Simulation summary

| Compound | Space group | System | experimental value | Method | Remark | Result |
|---|---|---|---|---|---|---|
| monoclinic rubidium potassium rhodium oxide (Rb2K2RhO4) | C2/m | Cr_Rh, 1 in 4 | - | r2SCAN0 | doubtful | theoretical largest energy gap near the Fermi level 2.273 eV |
| trigonal barium manganese platinum oxide (BaMnPtO6) | P312 | H_i^×, 27-atom cell | - | DFT (PBEsol) | - | theoretical largest energy gap near the Fermi level 0.355 eV; theoretical energy separation between the highest filled and lowest empty states 0.000 eV |
| triclinic ordered Hg0.625Zn0.375Te | P1 | Cd_Zn (site 2 of 3), 1 in 6 | - | HSE06 hybrid DFT | - | theoretical largest energy gap near the Fermi level 0.563 eV; theoretical energy separation between the highest filled and lowest empty states 0.563 eV |
| tetragonal magnesium cobalt hydride | - | Ir_Co, 1 in 8 | undoped Mg2CoH5 (P4/nmm): band gap = 2.0 eV (empty Mg p-states to valence band edge, X-ray absorption and emission) | SCAN | - | theoretical largest energy gap near the Fermi level 0.372 eV; theoretical energy separation between the highest filled and lowest empty states 0.372 eV |
| M'-type lutetium tantalate | - | - | - | N12 | - | theoretical largest energy gap near the Fermi level 4.218 eV; theoretical energy separation between the highest filled and lowest empty states 4.218 eV |
| rhombohedral barium lanthanum tantalum oxide (Ba2LaTaO6) | R-3 | - | - | HSE06 hybrid DFT | - | theoretical largest energy gap near the Fermi level 5.164 eV; theoretical energy separation between the highest filled and lowest empty states 5.164 eV |
| ZnWO4 | P2/c | Bi substituting for W, 1 in 8 | - | r2SCAN+D3(BJ)-ATM | - | theoretical largest energy gap near the Fermi level 2.414 eV; theoretical energy separation between the highest filled and lowest empty states 0.000 eV |
| monoclinic Ba2CN2BrI | Cm | O_N (site 1 of 2), 1 in 8 | - | HSE06 hybrid DFT | - | theoretical largest energy gap near the Fermi level 4.505 eV; theoretical energy separation between the highest filled and lowest empty states 0.000 eV |
| monoclinic cadmium zinc sulfide (Cd3Zn4S7) | Cm | V_S^× (site 4 of 7), 28-atom cell | - | DD-RSH-CAM | - | theoretical largest energy gap near the Fermi level 2.851 eV; theoretical energy separation between the highest filled and lowest empty states 2.851 eV |
| orthorhombic calcium orthostannate | Imma | Ga_Sn, 1 in 4 | undoped Ca2SnO4 (Pbam): band gap = 5.05 eV | DFT-LDA | doubtful: the moment doesn't fit the electron count, so bands are partly filled on this k-mesh | theoretical largest energy gap near the Fermi level 2.170 eV; theoretical energy separation between the highest filled and lowest empty states 0.000 eV |
| K2NiF4-type barium orthostannate | - | - | - | DSH+SOC | - | theoretical largest energy gap near the Fermi level 5.755 eV; theoretical energy separation between the highest filled and lowest empty states 5.755 eV |
| MgCdZn2Se4 | Pmm2 | Be substituting for Mg, 1 in 4 | - | DD-r2SCANH | - | theoretical largest energy gap near the Fermi level 2.828 eV; theoretical energy separation between the highest filled and lowest empty states 2.828 eV |